| crystal | system | theory | remark | quadrupole coupling C_Q of ⁶⁷Zn [MHz] |
|---|---|---|---|---|
| a-Ga-Zn-O (cation ratio Ga:Zn = 1:5) | Zn atom (bonded to 4 O; 3.97 Å from the defect) (the higher in coupling of 2 such) at an O vacancy (charge 0; the missing O was bonded to 1 Ga and 3 Zn; nearest metals Zn at 1.4 Å, Zn at 1.8 Å, Zn at 1.9 Å, Ga at 3.0 Å and Zn at 3.4 Å) | HSE06 on r²SCAN geometries | such values missed their lab check; a learned potential made the glass; includes a lasting rearrangement of the glass | -12.0 |